Crystal & Space group & System & Functional & Remark & ²⁹Si principal hyperfine coupling constant (smallest in magnitude) [MHz] & ²⁹Si principal hyperfine coupling constant (intermediate in magnitude) [MHz] & Largest-magnitude principal value of the ²⁹Si hyperfine tensor [MHz] \\
\hline
diamond cubic Si & Fd-3m & Cd on Si's site, charge -1, spin 1/2, about Cs symmetry, nucleus: Si with 4 Si at 2.36 Å, 5.84 Å from the atom with the most spin, mean of 2 alike & HSE06 & sensitive to the k-mesh; the isotropic part lacks core polarization & -5.74 & -6.06 & -11.7 \\
4H-SiC & P63mc & boron replacing carbon paired with boron replacing carbon, 4H polytype, charge +1, spin 1/2, on the quasi-cubic site of C and the quasi-cubic site of C, about C1 symmetry, nucleus: Si with 3 C at 1.88 to 1.89 Å and 1 B at 1.95 Å, 3.46 Å from the atom with the most spin & HSE06 & probably depends on the cell's size; the isotropic part lacks core polarization & 5.83 & 16.6 & 17.2 \\